TlCu₂Br₃ (thallium copper bromide) [Cmcm] by HSE06 => calculated energy gap 3.19 eV
TlBiTe₂ (thallium bismuth telluride) [R3̄m] by HSE06 => calculated energy gap 0.76 eV
perovskite Ti₃AlC by PBE => calculated energy gap 0.00 eV
P1 Te3 Tl1 Zn3 [R3m] by r²SCAN+rVV10 => calculated energy gap 0.36 eV
Cs-Au-Bi compound Cs₂AuBi [P3̄m1] by HSE06 => calculated energy gap 0.00 eV
Mn₃FeGaS₆ (manganese iron gallium sulfide) [P6₃] by r2SCAN => calculated energy gap 0.87 eV
Sc₂Rh₅AgB₂ (scandium rhodium silver boride) [P4/mmm] by r2SCAN => calculated energy gap 0.00 eV
CuAuI2 [P21/m] by HSE06 => calculated energy gap 1.76 eV